Formula	Case	Functional	Remark	Transition level ε(0/2−) measured down from the CBM [eV]	Transition level ε(0/−) measured down from the CBM [eV]	Transition level ε(−/2−) measured down from the CBM [eV]
an interstitial O2 molecule in amorphous InGaZnO4 (cooled at 270 K/ps)	at a site beside a void where it rests at charge 0 as a triplet O2 molecule, with O bonded to no metal, and O bonded to no metal	r2SCAN meta-GGA	a learned potential made the glass; not checked against measurements, and a related check on crystals missed; one site in one model	0.46	0.75	0.18